First-principles data

Within DFT-LDA, Si substituting for C (site 2 of 3) in Zr7C3N4 (space group Cm) (1 in 9) (remark: doubtful: it includes the strain energy of another functional's geometry) is found to have a ΔE_sub of 3.2 eV.
rhombohedral AgIMg2O6 (space group R3) was studied in r2SCAN meta-GGA, where its lattice parameter along the a axis equals 5.304 Å and its length of lattice vector c equals 14.51 Å.
cubic CoFeGaSi (space group F-43m) was studied in PET-OMat-S (machine-learned potential), where its B_0 equals 200 GPa.
A lead dopant on an aluminum site (Pb_{Al}) in hexagonal AlSn3Zr5 (space group P63/mcm) (1 in every 4 substituted) was studied in DFT-LDA (remark: doubtful: it includes the strain energy of another functional's geometry), where its ΔE_sub equals 0.6 eV.
Within DFT-LDA, Pb4SnSe5 (space group C2/m) (remark: doubtful: the gap is so narrow that the bands may be crossed or inverted) is found to have a calculated minimum vertical band gap of 0.023 eV.
Sn substituting for Ge in Sc5Ge2Te2 (space group Cmce) (1 in 8) was studied in HSE06 hybrid DFT, where its mean density of states in a window of roughly ±0.4 eV centred on E_F equals 0.635 states/eV per atom.
Ni2Sn3 (space group R-3c) was studied in HSE06 hybrid DFT, where its calculated band gap equals 0.0 eV.
Within r2SCAN meta-GGA, a gallium dopant on an indium site (Ga_{In}) in orthorhombic CrInPd6 (space group Pmmm) (1 in every 4 substituted) is found to have a mean density of states in a window of roughly ±0.4 eV centred on E_F of 0.850 states/eV per atom, a total spin moment m_s of the cell of 0.001 Bohr magnetons and a largest on-site spin moment of 3.387 Bohr magnetons.
Within r2SCAN meta-GGA, the (110) orthorhombic La2OSe2 surface (space group Cmc21) (film thickness 16.1 Å) is found to have a surface energy σ of 0.9 J m-2.
A silver dopant on a rhodium site (Ag_{Rh}) in orthorhombic CRh2RuY (space group Cmmm) (1 in every 12 substituted) was studied in HSE06 hybrid DFT, where its mean density of states in a window of roughly ±0.4 eV centred on E_F equals 0.360 states/eV per atom.
pyrite-type PdSe2 was studied in r2SCAN meta-GGA, where its mean density of states in a window of roughly ±0.4 eV centred on E_F equals 0.576 states/eV per atom.
Within vdW-DF3-opt1, the (100) tetragonal B2HfNi2 surface (space group I4/mmm) (film thickness 10.2 Å) is found to have a mean density of states in a window of roughly ±0.2 eV centred on E_F of 0.754 states/eV per atom.